We ran HSE06 ΔSCF on r2SCAN+rVV10 geometries on an N atom (in C6H18N3Zr; bonded to 2 C and Zr; one of 2 alike) of the adsorbed product of the step O-H* + Zr(NMe2)4 → O-Zr(NMe2)3* + HNMe2 on hydroxyl-covered β-Ga₂O₃(010) slab with 5.8 terminal and 5.8 bridging OH per nm² of surface (θ = 0.73 nm⁻²) (remark: not checked against measurements; the product may have lower forms) and found that its change in N 1s binding energy from that of N bonded to 2 C and Zr in tetrakis(dimethylamino)zirconium vapour is -0.74 eV. When an N atom (in C2H6N; bonded to 2 C, and to 2 Ru of the surface) of reacted Ta(NMe2)5 (split into C8H24N4Ta (on Ru) and C2H6N (on Ru)) on clean Ru(0001) (θ = 0.99 nm⁻²) is calculated with PBEsol ΔSCF on r2SCAN+rVV10 geometries (remark: not checked against measurements; other products may be lower), the core-level N 1s binding-energy shift (relative to N bonded to 2 C and Ta in gaseous Ta(NMe2)5, a mean over 5 such atoms, after adding the adsorbate-free surface's work function) is 0.88 eV. When N on O's site next to N on O's site in α-quartz GeO2 in P3121 (charge 0, atom: N with 1 N at 1.50 Å and 2 Ge at 1.85 to 1.86 Å, part of the defect) is calculated with PBEsol ΔSCF on r2SCAN geometries (remark: such values missed their lab check), the N 1s core-level binding energy shift relative to substitutional N on the O site in charge state -1 is 3.50 eV. When an N atom (bonded to 2 C and Ti; one of 2 alike) of intact adsorbed Ti(NMe2)4 on bare monoclinic ZrO2(-111) (coverage 0.75 per nm²) is calculated with PBEsol ΔSCF on r2SCAN+rVV10 geometries (remark: not checked against measurements), the ΔEB(N 1s) relative to N bound to 2 C and Ti in TDMAT vapor is -0.33 eV. We ran PBEsol ΔSCF on r2SCAN+rVV10 geometries on an N atom (in C2H6N; bonded to 2 C, and to Si of the surface) of reacted Ta(NMe2)5 (split into C8H24FN4Ta (with F from the slab, with no bond to the surface) and C2H6N (on Si)) on Si(100)-(2×1) with the dangling bond of every dimer atom saturated by one F (θ = 0.85 nm⁻²) (remark: not checked against measurements; other products may be lower) and found that its N 1s core-level shift vs. N bonded to 2 C and Ta in gas-phase Ta(NMe2)5, averaged over 5 such atoms is 1.07 eV. We ran PBEsol ΔSCF on HSE06 geometries on an N atom (bonded to 1 N at 1.52 Å and 3 Ga at 2.02 to 2.10 Å; 1.6 Å from the defect's centre; 6.4 Å into the GaN from the interface at the N face (000-1) of GaN) at a Ga vacancy (charge +3; 6.1 Å into the GaN from the interface at the Ga face (0001) of GaN) in a stack of Al₂O₃/GaN(0001) stack (remark: atoms' shifts narrowly missed their lab check; one small model of the interface; the glass has partly ordered; atoms move off their sites) and found that its N 1s core-level shift relative to the mean binding energy inside defect-free GaN is 2.01 eV, its initial-state term of the N 1s XPS chemical shift, measured from the mean peak position within the GaN layer of the defect-free model is 2.21 eV and its screening contribution to the N 1s core-level shift, referenced to the average inside the GaN without the defect is -0.20 eV. When an N atom (bonded to 2 C and Hf) of intact adsorbed Hf(NEtMe)4 on clean AlN(101̄0) surface (θ = 0.59 nm⁻²) is calculated with HSE06 ΔSCF on r2SCAN+rVV10 geometries (remark: not checked against measurements; partly dissociated, with a bond stretched by over 18%; at best metastable, as a reacted form is lower), the nitrogen 1s core-level shift (CLS) from the N site with 2 C and one Hf as nearest neighbours in an isolated Hf(NEtMe)4 molecule is 0.17 eV. When an N atom (in H8NSi3; bonded to 3 Si) of reacted trisilylamine (split into H8NSi3 (on Cu and O) and H (on Cu)) on clean Cu₂O(111) surface (θ = 0.81 nm⁻²) is calculated with HSE06 ΔSCF on r2SCAN+rVV10 geometries (remark: not checked against measurements; another termination may be more stable; the surface is metastable, as it has a lower form; other products may be lower), the shift in N 1s core ionisation energy relative to nitrogen attached to 3 Si in SiH₃(NSi₂H₆) gas is -0.53 eV. We ran r2SCAN ΔSCF on r2SCAN+rVV10 geometries on an N atom (in C4H13N2Si; bonded to 2 C and Si) of reacted SiH(NMe2)3 (split into C4H13N2Si (on Hf and O) and C2H6N (on Hf)) on bare m-HfO₂(001) surface (θ = 0.95 nm⁻²) (remark: not checked against measurements; the surface is metastable, as it has a lower form; other products may be lower) and found that its N 1s core-level shift relative to N bonded to 2 C and Si in gas-phase SiH(NMe2)3 is 0.29 eV, its N 1s BE shift (initial-state only, vs. N bound to 2 C and Si in (Me2N)3SiH gas) is 1.24 eV and its final-state contribution to the N 1s core-level shift vs. N bonded to 2 C and Si in gas-phase SiH(NMe2)3 is -0.95 eV. We ran r2SCAN ΔSCF on HSE06 geometries on an N atom (bonded to 4 Ga at 1.91 to 1.96 Å; 3.2 Å from the defect's centre; 1.6 Å into the GaN from the interface at the Ga face (0001) of GaN) at an N vacancy with added O (charge +1; 1.6 Å into the GaN from the interface at the Ga face (0001) of GaN) in a stack of pseudomorphic Al0.25Ga0.75N on GaN(0001) (remark: atoms' shifts narrowly missed their lab check; one small model of the interface; the alloy is an ordered stand-in) and found that its N 1s core-level shift relative to the mean binding energy inside defect-free GaN is 0.51 eV. We ran r2SCAN ΔSCF on r2SCAN+rVV10 geometries on an N atom (in C6H18N3Ti; bonded to 2 C and Ti) of the adsorbed product of the step Ti(NMe2)4 → Ti(NMe2)3* + NMe2* on clean Pt(111) (θ = 0.94 nm⁻²) (remark: not checked against measurements; the program warned about the relaxation's electronic state; the product may have lower forms) and found that its N 1s BE shift vs. N bonded to 2 C and Ti in Ti(NMe2)4(g) (adsorbate-free surface WF added) is 0.72 eV, its initial-state part of the N 1s shift (relative to N bonded to 2 C and Ti in gaseous Ti(NMe2)4, after adding the adsorbate-free surface's work function) is 2.53 eV and its final-state (screening) part of the N 1s shift (relative to N bonded to 2 C and Ti in gaseous Ti(NMe2)4, after adding the adsorbate-free surface's work function) is -1.81 eV. We ran PBEsol ΔSCF on r2SCAN+rVV10 geometries on an N atom (in C6H14N; bonded to 2 C, and to 2 W of the surface) of the adsorbed product of the step SiH3(NiPr2) → SiH3* + NiPr2* on clean W(110) (θ = 0.88 nm⁻²) (remark: not checked against measurements; the product may have lower forms) and found that its N 1s CLS (reference: N bonded to 2 C and Si in SiH₃(NiPr₂) gas, WF of the adsorbate-free surface added) is -0.35 eV. We ran PBEsol ΔSCF on r2SCAN+rVV10 geometries on an N atom (in NH; bonded to H, and to O of the surface; donating an H bond to O) of reacted atomic N (turned into NH (with H from the slab, on O)) on hydroxylated α-Al₂O₃(0001) (15.3 bridging OH/nm²) (θ = 0.73 nm⁻²) (remark: not checked against measurements; other products may be lower; less sure, as electrons probably drifted into a level that the hole pulls down; about the mean of a spin-split line) and found that its shift in N 1s core ionisation energy relative to nitrogen attached to 3 H in NH₃ gas is -1.98 eV. When an N atom (bonded to 2 C and Ti, and to Ga of the surface; one of 2 alike) of intact adsorbed Ti(NMe2)4 on clean GaAs(110) surface (θ = 0.74 nm⁻²) is calculated with HSE06 ΔSCF on r2SCAN+rVV10 geometries (remark: not checked against measurements), the ΔEB(N 1s) relative to N bound to 2 C and Ti in TDMAT vapor is 0.78 eV. We ran r2SCAN ΔSCF on r2SCAN+rVV10 geometries on an N atom (bonded to 2 C and Ti; N-C 1.45 to 1.46 Å, N-Ti 1.91 Å) of intact adsorbed Ti(NMe2)4 on clean Cu(111) (θ = 0.67 nm⁻²) (remark: not checked against measurements) and found that its N 1s BE shift vs. N bonded to 2 C and Ti in Ti(NMe2)4(g) (adsorbate-free surface WF added) is 0.18 eV, its initial-state part of the N 1s shift (relative to N bonded to 2 C and Ti in gaseous Ti(NMe2)4, after adding the adsorbate-free surface's work function) is 2.31 eV and its final-state (screening) part of the N 1s shift (relative to N bonded to 2 C and Ti in gaseous Ti(NMe2)4, after adding the adsorbate-free surface's work function) is -2.13 eV. We ran r2SCAN ΔSCF on r2SCAN+rVV10 geometries on an N atom (bonded to 2 C and Hf; N-C 1.45 Å, N-Hf 2.09 Å) of intact adsorbed HfCp(NMe2)3 on Ir(111)-(2×2) with 0.25 ML of O in fcc sites (θ = 0.98 nm⁻²) (remark: not checked against measurements; the hole is probably overscreened in this small cell; a charge-transfer final state, so the main line may lie higher) and found that its core-level N 1s binding-energy shift (relative to N bonded to 2 C and Hf in gaseous HfCp(NMe2)3, a mean over 3 such atoms, after adding the adsorbate-free surface's work function) is 0.11 eV and its final-state (screening) part of the N 1s shift (relative to N bonded to 2 C and Hf in gaseous HfCp(NMe2)3, a mean over 3 such atoms, after adding the adsorbate-free surface's work function) is -1.47 eV. We ran PBEsol ΔSCF on HSE06 geometries on an N atom (bonded to 3 Si at 1.64 to 1.70 Å; 4.6 Å from the defect's centre; 3.7 Å into the amorphous Si3N4 from the interface at the N face (000-1) of Al0.25Ga0.75N) at an N vacancy (charge +1; 0.8 Å into the Al0.25Ga0.75N from the interface at the N face (000-1) of Al0.25Ga0.75N) in a stack of Si3N4 on the polar faces of Al0.25Ga0.75N (remark: atoms' shifts narrowly missed their lab check; one small model of the interface) and found that its N 1s binding energy shift with respect to the same atom without the defect is 0.19 eV, its initial-state contribution to the N 1s core-level shift relative to the same atom without the defect is 0.21 eV and its final-state contribution to the N 1s core-level shift relative to the same atom without the defect is -0.02 eV. We ran PBEsol ΔSCF on r2SCAN geometries on Ga-site Zn next to a missing N atom (Zn_Ga–V_N) in wurtzite GaN in P6₃mc, hexagonal (charge 0, atom: N with 3 Ga at 1.91 to 1.94 Å and 1 Zn at 1.97 Å, 2.0 Å from the defect) (remark: such values missed their lab check) and found that its N 1s core-level shift relative to the perfect crystal is -0.32 eV. When an N atom (bonded to 1 Si at 1.74 Å, 1 Al at 2.00 Å and 2 Ga at 2.02 to 2.05 Å; bonded to the added Si; 1.3 Å into the Al0.25Ga0.75N from the interface at the metal face (0001) of Al0.25Ga0.75N) at a Ga dangling bond (backed by three N) with Si in place of the Ga (charge +2; 1.6 Å into the Al0.25Ga0.75N from the interface at the metal face (0001) of Al0.25Ga0.75N) in a stack of SiO2 on the polar faces of Al0.25Ga0.75N is calculated with HSE06 ΔSCF (remark: atoms' shifts narrowly missed their lab check; one small model of the interface), the N 1s binding energy shift with respect to the same atom without the defect is 1.65 eV. When an N atom (in C5H9N2, which has no bond to the surface; bonded to 3 C; one of 2 alike) of reacted 1,3-dimethylimidazol-2-ylidene (turned into C5H9N2 (with H from the slab, with no bond to the surface)) on hydroxylated anatase TiO₂ (001) facet with 4.7 singly coordinated OH groups per nm² (θ = 0.78 nm⁻²) is calculated with PBEsol ΔSCF on r2SCAN+rVV10 geometries (remark: not checked against measurements; the real surface's full reconstruction is left out; other products may be lower), the core-level N 1s binding-energy shift relative to N bonded to 3 C in gaseous IMe is 1.90 eV. We ran PBEsol ΔSCF on HSE06 geometries on an N atom (bonded to 2 Si at 1.67 to 1.73 Å and 1 Al at 1.85 Å; bonded to the added Al; 2.9 Å into the amorphous Si3N4 from the interface) at a Si dangling bond (backed by three N) with Al in place of the Si (charge -3; spin moment 1 μB; 2.1 Å into the amorphous Si3N4 from the interface) in a stack of SiO₂-covered Si₃N₄ (remark: atoms' shifts narrowly missed their lab check; one small model of the interface; the mean of any spin-split line) and found that its N 1s binding energy shift with respect to the same atom without the defect is -2.57 eV. We ran r2SCAN ΔSCF on r2SCAN+rVV10 geometries on an N atom (bonded to 2 C and Si, and to La of the surface) of intact adsorbed SiMe3(NMe2) on clean h-La₂O₃(0001) surface (θ = 0.83 nm⁻²) (remark: not checked against measurements; a little less sure, as it converged slowly) and found that its N 1s core-level shift relative to N bonded to 2 C and one Si in gas-phase SiMe3(NMe2) is -0.18 eV and its final-state term of ΔEB(N 1s) relative to N bonded to 2 C and Si in gaseous (CH3)3SiN(CH3)2 is -1.20 eV. When an N atom (bonded to 1 Si at 1.89 Å and 3 Ga at 1.95 to 2.00 Å; bonded to the added Si; 1.3 Å into the GaN from the interface at the Ga face (0001) of GaN) at a Ga dangling bond (backed by three N) with Si in place of the Ga (charge 0; 0.6 Å into the GaN from the interface at the Ga face (0001) of GaN) in a stack of SiO2 on the polar faces of GaN is calculated with HSE06 ΔSCF (remark: atoms' shifts narrowly missed their lab check; one small model of the interface), the N 1s binding energy shift with respect to the same atom without the defect is 0.11 eV. We ran PBEsol ΔSCF on HSE06 geometries on an N atom (bonded to 3 Si at 1.74 to 1.80 Å; 1.5 Å from the defect's centre; 4.6 Å into the amorphous Si2N2O from the interface) at an N vacancy (charge +1; 4.6 Å into the amorphous Si2N2O from the interface) in a stack of Si(001)–Si₂N₂O interface (remark: atoms' shifts narrowly missed their lab check; one small model of the interface) and found that its N 1s binding energy shift with respect to the same atom without the defect is 1.02 eV, its initial-state contribution to the N 1s core-level shift relative to the same atom without the defect is 1.19 eV and its final-state contribution to the N 1s core-level shift relative to the same atom without the defect is -0.17 eV.